Formula, Space group, Functional, Remark, Result
monoclinic Sc6GeTe5, C2/m, r2SCAN+rVV10, -, second-largest principal plasma energy ħω_p as a fraction of the largest 0.93; planar-surface αs 61 %; light transmittance τv of a layer of thickness 200 nm under daylight illumination 0.00 %; localised surface plasmon Q factor (−ε1/ε2) for 555 nm light 0.00; reflectance R at λ = 555 nm 32 %; variation of reflectance R with polarisation at 555 nm 3 points
Zr2CoCuSn2, P3m1, DFT (r2SCAN), "only rough, in a semimetal", second-largest principal plasma energy ħω_p as a fraction of the largest 0.98
Ca3Ni2Sn7, Cmmm, r2SCAN+rVV10, -, second-largest principal plasma energy ħω_p as a fraction of the largest 0.96; planar-surface αs 38 %; light transmittance τv of a layer of thickness 10 nm under daylight illumination 27 %; localised surface plasmon Q factor (−ε1/ε2) for 1064 nm light 0.47; reflectance R at λ = 1064 nm 69 %; variation of reflectance R with polarisation at 1064 nm 3 points
monoclinic BiNiO3, P21/c, DFT (r2SCAN), "only rough, in a semimetal", second-largest principal plasma energy ħω_p as a fraction of the largest 0.96
Sc4ZrN4, I4/m, DFT (r2SCAN), -, second-largest principal plasma energy ħω_p as a fraction of the largest 1; planar-surface αs 54 %; light transmittance τv of a layer of thickness 200 nm under daylight illumination 0.00 %; localised surface plasmon Q factor (−ε1/ε2) for 555 nm light 0.00; reflectance R at λ = 555 nm 27 %; variation of reflectance R with polarisation at 555 nm 22 points
Fe2Ni3, C2/m, DFT (r2SCAN), -, second-largest principal plasma energy ħω_p as a fraction of the largest 1; planar-surface αs 33 %; light transmittance τv of a layer of thickness 10 nm under daylight illumination 17 %; localised surface plasmon Q factor (−ε1/ε2) for 633 nm light 0.19; reflectance R at λ = 633 nm 64 %; variation of reflectance R with polarisation at 633 nm 3 points
orthorhombic BaNi2Si2, Cmcm, DFT (r2SCAN), -, second-largest principal plasma energy ħω_p as a fraction of the largest 0.99; planar-surface αs 51 %; light transmittance τv of a layer of thickness 10 nm under daylight illumination 36 %; localised surface plasmon Q factor (−ε1/ε2) for 633 nm light 0.12; reflectance R at λ = 633 nm 49 %; variation of reflectance R with polarisation at 633 nm 26 points
trigonal DyTh3Pd12, P-3m1, DFT (r2SCAN), -, second-largest principal plasma energy ħω_p as a fraction of the largest 1; planar-surface αs 53 %; light transmittance τv of a layer of thickness 10 nm under daylight illumination 21 %; localised surface plasmon Q factor (−ε1/ε2) for 633 nm light 0.00; reflectance R at λ = 633 nm 46 %; variation of reflectance R with polarisation at 633 nm 11 points
tetragonal GaSnBi, I4mm, r2SCAN+rVV10, -, second-largest principal plasma energy ħω_p as a fraction of the largest 1; planar-surface αs 16 %; light transmittance τv of a layer of thickness 200 nm under daylight illumination 0.00 %; localised surface plasmon Q factor (−ε1/ε2) for 555 nm light 1.44; reflectance R at λ = 555 nm 83 %; variation of reflectance R with polarisation at 555 nm 7 points
hexagonal GaHf3N2, P63/mmc, DFT (r2SCAN), -, second-largest principal plasma energy ħω_p as a fraction of the largest 1; planar-surface αs 40 %; light transmittance τv of a layer of thickness 10 nm under daylight illumination 18 %; localised surface plasmon Q factor (−ε1/ε2) for 633 nm light 0.10; reflectance R at λ = 633 nm 60 %; variation of reflectance R with polarisation at 633 nm 4 points
monoclinic La3Pd7Ge4, C2/m, DFT (r2SCAN), -, second-largest principal plasma energy ħω_p as a fraction of the largest 0.84; planar-surface αs 46 %; light transmittance τv of a layer of thickness 10 nm under daylight illumination 27 %; localised surface plasmon Q factor (−ε1/ε2) for 633 nm light 0.00; reflectance R at λ = 633 nm 48 %; variation of reflectance R with polarisation at 633 nm 11 points
orthorhombic YScZn, Pnma, r2SCAN+rVV10, "only rough, in a semimetal", second-largest principal plasma energy ħω_p as a fraction of the largest 0.95
hexagonal Y9Mg4Co, P63/mmc, DFT (r2SCAN), -, second-largest principal plasma energy ħω_p as a fraction of the largest 0.61; planar-surface αs 40 %; light transmittance τv of a layer of thickness 200 nm under daylight illumination 0.00 %; localised surface plasmon Q factor (−ε1/ε2) for 555 nm light 0.30; reflectance R at λ = 555 nm 56 %; variation of reflectance R with polarisation at 555 nm 4 points
hexagonal Zr3Ti2Ge3, P63/mcm, r2SCAN+rVV10, -, second-largest principal plasma energy ħω_p as a fraction of the largest 0.75; planar-surface αs 48 %; light transmittance τv of a layer of thickness 10 nm under daylight illumination 19 %; localised surface plasmon Q factor (−ε1/ε2) for 633 nm light 0.00; reflectance R at λ = 633 nm 52 %; variation of reflectance R with polarisation at 633 nm 3 points
Co4Ga3Ge, R3, DFT (r2SCAN), -, second-largest principal plasma energy ħω_p as a fraction of the largest 0.98; planar-surface αs 47 %; light transmittance τv of a layer of thickness 200 nm under daylight illumination 0.00 %; localised surface plasmon Q factor (−ε1/ε2) for 555 nm light 0.04; reflectance R at λ = 555 nm 52 %; variation of reflectance R with polarisation at 555 nm 2 points
orthorhombic TaNbW, Fmm2, DFT (r2SCAN), -, second-largest principal plasma energy ħω_p as a fraction of the largest 0.89; planar-surface αs 34 %; light transmittance τv of a layer of thickness 200 nm under daylight illumination 0.00 %; localised surface plasmon Q factor (−ε1/ε2) for 555 nm light 0.03; reflectance R at λ = 555 nm 54 %; variation of reflectance R with polarisation at 555 nm 2 points
orthorhombic MnCo3Ga2, Cmmm, DFT (r2SCAN), -, second-largest principal plasma energy ħω_p as a fraction of the largest 0.84; planar-surface αs 45 %; light transmittance τv of a layer of thickness 10 nm under daylight illumination 28 %; localised surface plasmon Q factor (−ε1/ε2) for 633 nm light 0.00; reflectance R at λ = 633 nm 52 %; variation of reflectance R with polarisation at 633 nm 10 points
orthorhombic Y6SbP4, Cmcm, DFT (r2SCAN), -, second-largest principal plasma energy ħω_p as a fraction of the largest 1; planar-surface αs 62 %; light transmittance τv of a layer of thickness 10 nm under daylight illumination 46 %; localised surface plasmon Q factor (−ε1/ε2) for 633 nm light 0.00; reflectance R at λ = 633 nm 29 %; variation of reflectance R with polarisation at 633 nm 4 points
orthorhombic TaNb2Au, Cmmm, DFT (r2SCAN), -, second-largest principal plasma energy ħω_p as a fraction of the largest 0.95; planar-surface αs 34 %; light transmittance τv of a layer of thickness 10 nm under daylight illumination 21 %; localised surface plasmon Q factor (−ε1/ε2) for 633 nm light 0.43; reflectance R at λ = 633 nm 65 %; variation of reflectance R with polarisation at 633 nm 4 points
Heusler Ru2CrSn, -, DFT (r2SCAN), "only rough, in a semimetal", second-largest principal plasma energy ħω_p as a fraction of the largest 0.80
rhombohedral Mn12Ge5, R32, DFT (r2SCAN), -, second-largest principal plasma energy ħω_p as a fraction of the largest 1; planar-surface αs 45 %; light transmittance τv of a layer of thickness 10 nm under daylight illumination 26 %; localised surface plasmon Q factor (−ε1/ε2) for 633 nm light 0.00; reflectance R at λ = 633 nm 53 %; variation of reflectance R with polarisation at 633 nm 4 points
oP10-CrB4, -, DFT (r2SCAN), -, second-largest principal plasma energy ħω_p as a fraction of the largest 0.81; planar-surface αs 53 %; light transmittance τv of a layer of thickness 10 nm under daylight illumination 26 %; localised surface plasmon Q factor (−ε1/ε2) for 633 nm light 0.00; reflectance R at λ = 633 nm 46 %; variation of reflectance R with polarisation at 633 nm 13 points
orthorhombic Ru3IrO8, Immm, DFT (r2SCAN), -, second-largest principal plasma energy ħω_p as a fraction of the largest 0.98; planar-surface αs 57 %; light transmittance τv of a layer of thickness 10 nm under daylight illumination 65 %; localised surface plasmon Q factor (−ε1/ε2) for 633 nm light 0.33; reflectance R at λ = 633 nm 46 %; variation of reflectance R with polarisation at 633 nm 7 points
orthorhombic CaNi4O6, Cmcm, DFT (r2SCAN), "only rough, in a semimetal", second-largest principal plasma energy ħω_p as a fraction of the largest 0.76